SiFI$_{2}$* → SiFI* + I* on the Si-terminated tetragonal MoSi$_{2}$(112) surface was studied in optB88-vdW//rev-vdW-DF2 (remark: not checked against measurements), where its reaction energy E$_{rxn}$, non-interacting separate adsorbates equals -0.36 eV.
AlH(CH$_{3}$)$_{2}$I_ads → Al(CH$_{3}$)$_{2}$I_ads + H_ads on aluminum-terminated theta-phase CuAl$_{2}$(001) was studied in r²SCAN+rVV10//rev-vdW-DF2 (remark: this method puts whole depositions too far uphill), where its reaction energy E$_{rxn}$, non-interacting separate adsorbates equals 0.18 eV.
Within optB88-vdW//rev-vdW-DF2, the reaction Ru(cymene)(chd)* + O* → Ru(cyclo[C(C(CH3)2)CHCHC(CH3)CHCH])(chd)* + OH* on Ru(10-11) (chd: 1,3-cyclohexadiene, cymene: p-cymene) (remark: this method puts whole depositions too far uphill) is found to have a reaction energy E$_{rxn}$, non-interacting separate adsorbates of -2.25 eV.
Within rev-vdW-DF2//r²SCAN+rVV10, the reaction [C6H6N]* + HfCl4 → Cl* + [C6H6N]HfCl3 at a full inhibitor layer of aniline (bound by aniline + OH* → C6H6N* + H2O; 4.2 per nm²) on amorphous HfO$_{2}$ with 6.7 OH/nm² (cell footprint 1.19 nm²) (remark: not checked against measurements; one patch of a glass that a learned potential made) is found to have a reaction energy before product desorption, relative to the separated reactants of -0.73 eV and a reaction energy from the separated reactants to the separated products of 0.02 eV.